- Zr₂HfNb₂N₅ [R3m]: PET-OMAD-S (machine-learned potential) lowest Γ-point phonon frequency excluding acoustic modes (imaginary reported as negative) 94.39 cm-1
- NaCa₄AsO₃ [P-6m2]: MACE-MPA-0 (machine-learned potential) lowest Γ-point phonon frequency excluding acoustic modes (imaginary reported as negative) -85.15 cm-1
- Sr2AsH [P4/mmm]: PBE lowest Γ-point phonon frequency excluding acoustic modes (imaginary reported as negative) -26.47 cm-1
- CuAu-ordered Ga2PAs [P-4m2]: RPBE lowest Γ-point phonon frequency excluding acoustic modes (imaginary reported as negative) 84.27 cm-1